* MoP (space group P6̄m2), vacancy-mediated Li diffusion, substitutional on the Mo site, paired with V_Mo: RPBE on r2SCAN geometries (remark: the same calculation in r2SCAN missed its lab check; a structure wasn't relaxed in its final electronic state; a saddle isn't fully relaxed) diffusion activation energy at constant vacancy concentration 3.60 eV
* TaC (space group Fm-3m), Y migration by the vacancy mechanism, on Ta's site, paired with a vacancy of Ta: RPBE on r2SCAN geometries (remark: the same calculation in r2SCAN missed its lab check) diffusion activation energy at constant vacancy concentration 5.24 eV
* Ni₂Al₃ (space group P3̄m1), vacancy-mediated Ag diffusion, substitutional on the Al site, paired with V_Al: DFT-r2SCAN (remark: this method missed its lab check; an upper bound) diffusion activation energy at constant vacancy concentration 0.80 eV
* Ni₃Si (space group Pm3̄m), vacancy-mediated Sc diffusion, starting from Sc_Ni + V_Ni, lowest-energy pair with Sc moved to the Si site: optB86b-vdW on r2SCAN geometries (remark: the same calculation in r2SCAN missed its lab check; an upper bound) diffusion activation energy at constant vacancy concentration 0.72 eV